Simulation summary

Formula  System  Theory  Remark  Result
hydrogenated amorphous silicon nitride (SiN:H) with 20% H (modelled as Si44N62H26)  reaction Si-H + CH3OH → Si-OCH3 + H2 of one molecule with one Si-H bond, at one 1.47 Å bond picked as typical, with the attacked Si bonded to H at 1.47, N at 1.70, N at 1.73 and N at 1.78 Å, and the leaving H to 1 Si  rev-vdW-DF2 on r²SCAN+rVV10 geometries  the same calculation in r2SCAN+rVV10 missed its lab check on reaction energies; the glass is a bond-switching model  net reaction energy (zero at infinitely separated molecule and glass, byproduct evolved as free gas, exothermic negative) -0.54 eV
the reaction HCHO* → HCO* + H* on Si-terminated IrSi(011) (axes b < a < c)  -  r²SCAN+rVV10//rev-vdW-DF2  not checked against measurements  ΔE_rxn (species adsorbed separately) 0.04 eV
dissociation step *CCN → *CN + *C on the Si-terminated (110) facet of Mo₃Si  -  RPBE//rev-vdW-DF2  not checked against measurements  ΔE_rxn (species adsorbed separately) 1.03 eV
the reaction CH3NC(CH3)NCHO* + O* → CH3NC(CH3)NCO* + OH* on Cu(111)  -  optB88-vdW//rev-vdW-DF2  not checked against measurements  ΔE_rxn (species adsorbed separately) 0.23 eV